DFT results

tetragonal CsScF4 (100) (I-4m2, no. 119), 4.1 Å thin film by PBEsol → electron affinity 1.68 eV
orthorhombic ordered Sn0.5Ge0.5O2 (010) (Cmmm, no. 65), 6.6 Å thin film by PBE → electron affinity 6.45 eV
CuPt-ordered Ga2AsSb (R3m), (11-20) surface, 8.3 Å film by PBE → electron affinity 3.74 eV
hexagonal Tl3Br2I (11-20) (P-6m2, no. 187), 4.5 Å thin film by PBEsol → electron affinity 2.68 eV
WSSe, sheet by revPBE (remark: doubtful) → electron affinity 3.15 eV
orthorhombic Pb2ZrTiO6 (010) (Amm2, no. 38), 8.0 Å thin film by PBE → electron affinity 2.56 eV
rocksalt SnTe (001) (Fm-3m, no. 225), 6.3 Å thin film by LDA+SOC → electron affinity 3.69 eV; vs observed: SnTe (Fm-3m): electron affinity = 4.2 eV (8e+20 carriers per cm³, from Al-Al2O3-SnTe junction, tunnelling)
ZnSe, (10-10) film, about 10 Å thick, with Te for the outermost Se by PBE → electron affinity 3.82 eV
In4Ga4Se5S3, sheet by HSE03 → electron affinity 4.19 eV
trigonal Al3PAs2 (11-20) (P3m1, no. 156), 4.0 Å thin film by HSEsol → electron affinity 3.50 eV
orthorhombic BiIr2NbS8 (Pmn21, no. 31), sheet, 1-layer-thick film by r2SCAN+D3(BJ)-ATM (remark: doubtful) → electron affinity 5.67 eV
monoclinic Pb6S5Se (100) (C2/m, no. 12), 6.4 Å thin film by HSE06 → electron affinity 4.13 eV